{"compound": "NaInGe", "space_group": "F-43m, #216", "system": "neutral v_Ge, 24-atom cell", "method": "HSE", "N(E) within ~0.4 eV of EF [states/eV per atom]": 0.116}
{"compound": "Ca2InBiN", "space_group": "P4/mmm, #123", "system": "neutral v_N, 30-atom cell", "method": "LDA", "N(E) within ~0.4 eV of EF [states/eV per atom]": 0.189}
{"compound": "CaY8", "space_group": "I4/mmm, #139", "system": "neutral v_Y (next to 2 Ca and 10 Y), 27-atom cell", "method": "GGA-PBEsol", "N(E) within ~0.4 eV of EF [states/eV per atom]": 1.573}
{"compound": "Fe5Co4Ni", "space_group": "P4/m, #83", "method": "TM", "N(E) within ~0.4 eV of EF [states/eV per atom]": 0.816, "spin polarization around the Fermi energy [%]": -63.38, "maximum site-projected spin moment [μ_B]": 2.766}
{"compound": "ordered Ba0.5Ca0.5NiSi", "space_group": "P4mm, #99", "system": "Au_Ni, 1 in 8", "method": "r2SCAN+SOC", "N(E) within ~0.4 eV of EF [states/eV per atom]": 0.645}
{"compound": "LaPtGe2", "space_group": "P21/m", "system": "Ga substituting for Ge (3-fold site), 1 in 16", "method": "GGA-PBEsol", "N(E) within ~0.4 eV of EF [states/eV per atom]": 0.398}
{"compound": "La5In3O", "space_group": "Fmmm, #69", "method": "SOGGA", "N(E) within ~0.4 eV of EF [states/eV per atom]": 1.082}
{"compound": "parkerite-type Rh3Bi2Se2", "system": "P_Se, 1 in 8", "method": "HISS", "N(E) within ~0.4 eV of EF [states/eV per atom]": 0.336}